DFT results

P in place of Ge or Si at the interface of SiO2 on Si0.75Ge0.25(001), 1.66×10¹⁴ per cm² | HSE06 (remark: a nearly equal site gives another shift; includes band bending; an idealized interface; this method failed its lab check) | dopant-induced potential step at the SiO2/Si0.75Ge0.25 interface (positive when SiO2 bands rise relative to Si0.75Ge0.25): -0.82 eV
interstitial Na at the SiO2/Si0.75Ge0.25(001) interface, 1.66×10¹⁴ per cm² | HSE06 (remark: includes band bending; a lone dopant may differ; an idealized interface; this method failed its lab check) | dopant-induced potential step at the SiO2/Si0.75Ge0.25 interface (positive when SiO2 bands rise relative to Si0.75Ge0.25): -2.29 eV
GeO2/Ge(001) heterojunction with Sb replacing an interfacial Ge atom, 1.55×10¹⁴ per cm² | HSE06 (remark: includes band bending; an idealized interface; this method failed its lab check) | dopant-induced potential step at the GeO2/Ge interface (positive when GeO2 bands rise relative to Ge): -0.02 eV
substitutional B at the SiO2/Si(111) interface, Si site, abrupt interface model, 1.95×10¹⁴ per cm² | r2SCAN (remark: includes band bending; an idealized interface; this method failed its lab check) | dopant-induced potential step at the SiO2/Si interface (positive when SiO2 bands rise relative to Si): 0.35 eV
Na as an interstitial at the interface of SiO2 on Si(001), graded model, 1.69×10¹⁴ per cm² | r2SCAN (remark: includes band bending; a lone dopant may differ; an idealized interface; this method failed its lab check) | dopant-induced potential step at the SiO2/Si interface (positive when SiO2 bands rise relative to Si): -1.99 eV
substitutional Ga on the Si site at the 4H-SiC(0001)/SiO2 interface, 0.58×10¹⁴ per cm² | r2SCAN (remark: includes band bending; an idealized interface; this method failed its lab check) | dopant-induced potential step at the SiO2/SiC interface (positive when SiO2 bands rise relative to SiC): 0.03 eV
In in place of Si at the interface of SiO2 on Si(001), abrupt model, 0.42×10¹⁴ per cm² | r2SCAN (remark: includes band bending; an idealized interface; this method failed its lab check) | dopant-induced potential step at the SiO2/Si interface (positive when SiO2 bands rise relative to Si): 0.13 eV
arsenic sitting on germanium or silicon sites where the SiO2 layer meets the underlying Si0.5Ge0.5(001), 1.62×10¹⁴ per cm² | r2SCAN (remark: includes band bending; an idealized interface; this method failed its lab check) | dopant-induced potential step at the SiO2/Si0.5Ge0.5 interface (positive when SiO2 bands rise relative to Si0.5Ge0.5): -0.63 eV